First-principles data

α-aluminum(III) oxide, Fe at the Al position, energetically preferred configuration in each charge state by DFT-HSE06 (remark: the supercell may bias an open shell's anisotropy; not checked against measurements) -> ε(+1/0) − E_VBM at ΔV/V = -1.5% (hydrostatic) 1.250 eV, ε(+1/0) − E_VBM at ΔV/V = +1.5% (hydrostatic) 1.071 eV, thermodynamic transition level ε(+1/0) relative to the valence band maximum under -2% biaxial strain in the (001) plane 1.324 eV, thermodynamic transition level ε(+1/0) relative to the valence band maximum under +2% biaxial strain in the (001) plane 0.802 eV, ε(+1/0) − E_VBM for the lowest-energy orientation under [100] uniaxial stress at -1% strain 1.198 eV, ε(+1/0) − E_VBM for the lowest-energy orientation under [100] uniaxial stress at +1% strain 1.102 eV